First-principles data

the reaction Mo(OH)F4* → MoOF4* + H* on Mo(110) by harmonic transition-state theory on RPBE//rev-vdW-DF2 → log10 of the forward rate constant in s⁻¹ (200 °C) 7.2, log10 of the forward rate constant in s⁻¹ (300 °C) 8.4, log10 of the forward rate constant in s⁻¹ (400 °C) 9.2, log10 of the backward rate constant in s⁻¹ (300 °C, per site at unit coverages) 1.5
splitting of an adsorbed CO species into atomic C and atomic O, both adsorbed on Ir(211) by harmonic transition-state theory on RPBE//rev-vdW-DF2 → log10 of the forward rate constant in s⁻¹ (200 °C) -14.8, log10 of the forward rate constant in s⁻¹ (300 °C) -10.2, log10 of the forward rate constant in s⁻¹ (400 °C) -7.0, log10 of the backward rate constant in s⁻¹ (300 °C, per site at unit coverages) 0.2, log10 of the reaction probability per collision from the gas (300 °C) -7.6
reaction Ru(EtCp)2* → Ru(cyclo[C(CHCH3)CHCHCHCH])(EtCp)* + H* on Ru(0001) precovered with 5.0 O per nm², simulation cell of 1.59 nm² in the surface plane by harmonic transition-state theory on rev-vdW-DF2 (remark: this method missed its lab check on clean surfaces' barriers; the barrier may be too high, as the path starts above the reactants' lowest state; may be too fast, as any rise to the separated fragments isn't counted) → log10 of the forward rate constant in s⁻¹ (200 °C) 6.7, log10 of the forward rate constant in s⁻¹ (300 °C) 7.8, log10 of the forward rate constant in s⁻¹ (400 °C) 8.5
conversion of the ring species cyclo[CCH(O)CH₂CH₂CCHCH₂CH]* to cyclo[CCH(O)CH₂CH₂CCHCHCH]* with release of H* onto Rh(111) by harmonic transition-state theory on r2SCAN+rVV10//rev-vdW-DF2 (remark: the same calculation in rev-vdW-DF2 missed its lab check on barriers; the slab's lower magnetic state isn't used) → log10 of the forward rate constant in s⁻¹ (200 °C) 8.6, log10 of the forward rate constant in s⁻¹ (300 °C) 9.3, log10 of the forward rate constant in s⁻¹ (400 °C) 9.9, log10 of the backward rate constant in s⁻¹ (300 °C, per site at unit coverages) 1.4
reaction HCl* → Cl* + H* on Mo/Si-terminated tetragonal MoSi2(110) by harmonic transition-state theory on r2SCAN+rVV10//rev-vdW-DF2 (remark: the same calculation in rev-vdW-DF2 missed its lab check on barriers; the saddle is mainly another motion than the bond's breaking) → log10 of the forward rate constant in s⁻¹ (200 °C) 12.9, log10 of the forward rate constant in s⁻¹ (300 °C) 12.9, log10 of the forward rate constant in s⁻¹ (400 °C) 12.9, log10 of the backward rate constant in s⁻¹ (300 °C, per site at unit coverages) 2.5, log10 of the reaction probability per collision from the gas (300 °C) 0.0
CH₃CH(CH₃)NCHCHNC(CH₂)CH₃(a) → CH₃CH(CH₃)NCHCHN(a) + CH₃CCH₂(a), NiSi(111), Ni/Si termination by harmonic transition-state theory on optB88-vdW//rev-vdW-DF2 (remark: the same calculation in rev-vdW-DF2 missed its lab check on barriers) → log10 of the forward rate constant in s⁻¹ (200 °C) 0.6, log10 of the forward rate constant in s⁻¹ (300 °C) 3.0, log10 of the forward rate constant in s⁻¹ (400 °C) 4.6, log10 of the backward rate constant in s⁻¹ (300 °C, per site at unit coverages) -1.3, log10 of the reaction probability per collision from the gas (300 °C) 0.0
the reaction AlHI* → AlI* + H* on Cu(111) by harmonic transition-state theory on r2SCAN+rVV10//rev-vdW-DF2 (remark: the same calculation in rev-vdW-DF2 missed its lab check on barriers; an adsorbate has partly split) → log10 of the forward rate constant in s⁻¹ (200 °C) 9.7, log10 of the forward rate constant in s⁻¹ (300 °C) 10.2, log10 of the forward rate constant in s⁻¹ (400 °C) 10.6
dissociation of adsorbed CH₂C into adsorbed CHC and H on Mo/N-terminated β-Mo₂N(001) by harmonic transition-state theory on r2SCAN+rVV10//rev-vdW-DF2 (remark: the same calculation in rev-vdW-DF2 missed its lab check on barriers; the program warned about an electronic state) → log10 of the forward rate constant in s⁻¹ (200 °C) 6.0, log10 of the forward rate constant in s⁻¹ (300 °C) 7.2, log10 of the forward rate constant in s⁻¹ (400 °C) 8.1, log10 of the backward rate constant in s⁻¹ (300 °C, per site at unit coverages) 9.2
Cl atom transfer from adsorbed SiClI to the Si-terminated NiSi₂(111) surface, leaving SiI* by harmonic transition-state theory on rev-vdW-DF2 (remark: this method missed its lab check on barriers) → log10 of the forward rate constant in s⁻¹ (200 °C) 10.4, log10 of the forward rate constant in s⁻¹ (300 °C) 10.8, log10 of the forward rate constant in s⁻¹ (400 °C) 11.0, log10 of the backward rate constant in s⁻¹ (300 °C, per site at unit coverages) 7.4